Calculated properties

Formula  Space group  System  Method  Remark  Result
ordered ZnSn0.5Si0.5O3  R-3  -  rigid-ion Morse (force field)  -  C44 39.63 GPa; highest zone-center phonon frequency of the computed cell 857.0 cm^-1; VRH Poisson's ratio 0.336; longitudinal wave velocity of the polycrystalline aggregate 5.490 km/s; speed of sound (shear waves, polycrystal) 2.727 km/s; Debye temperature from elastic constants 418.5 K
SnPbSi2Ge4  Cm  -  DFT-PBE  -  G_VRH 34.00 GPa; Hill-averaged Young's modulus 83.93 GPa; highest zone-center phonon frequency of the computed cell 363.8 cm^-1; E_mix (ref. SnSiGe2 and PbSiGe2, both Cm) 2.957 meV per atom; VRH Poisson's ratio 0.234; longitudinal wave velocity of the polycrystalline aggregate 4.296 km/s
MgCuO2  I4_1/amd  -  DFT (LDA)  -  a-axis lattice constant 3.999 angstrom; cell parameter along the c axis 9.062 angstrom
AuCuSb2  -  thin film exposing the (10-10) face, about 11 Å thick, with In for the outermost Sb  DFT-PBE  doubtful  DOS within ~0.2 eV of EF 0.394 states/eV per atom
zincblende boron nitride  -  (110)-oriented surface, 5.1 Å film  DFT-PBEsol  -  surface energy 3.06 J m⁻²
In7As6Sb  R3m  Hg substituting for In (site 1 of 7), 4.76% Hg  DFT-PBEsol  -  a-axis lattice constant 4.339 angstrom; cell parameter along the c axis 74.76 angstrom; average bond length at the dopant site (4 nearest neighbors) 2.628 angstrom; relative change in mean atomic volume -0.209 %
Sc2YN3  P-3m1  (10-10)-oriented surface, 5.6 Å film  DFT-PBE  doubtful: it includes the strain energy of another functional's geometry  surface energy 2.96 J m⁻²
wurtzite magnesium telluride  P6_3mc  (10-10)-oriented surface, 7.9 Å film  HSE06@PBE  -  valence band maximum below the vacuum level 6.36 eV
B11 ZrAg  P4/nmm  (110) surface, 9.7 Å film  DFT (LDA)  doubtful: it includes the strain energy of another functional's geometry  surface energy 1.74 J m⁻²
Al3P2As  -  thin film exposing the (100) face, about 8 Å thick ({110} on the underlying cubic axes), with Sb for the outermost As  hybrid DFT (HSE06)  -  calculated direct gap Eg,dir 2.253 eV
LaIrP  I4_1md  -  DFT (r2SCAN)  -  DOS within ~0.2 eV of EF 0.546 states/eV per atom
CsCl-type TiZn  -  (110)-oriented surface, 8.8 Å film  DFT-PBE  -  surface energy 1.82 J m⁻²
CsCl-type SmCd  Pm-3m  -  PET-OMat-S (machine-learned potential)  -  ΔEf -0.34 eV/atom
SnPtSe4  P2/m  2D form, 1 layer  r2SCAN+rVV10  -  E_vac − E_CBM 4.75 eV
α-germanium  -  (111)-oriented surface, 13.1 Å film, hydrogen-capped  DFT (r2SCAN)  -  valence band maximum below the vacuum level 4.57 eV
Al5GaN6  P31m  (10-10)-oriented surface, 9.4 Å film  DFT (LDA)  -  E_vac − E_CBM 3.20 eV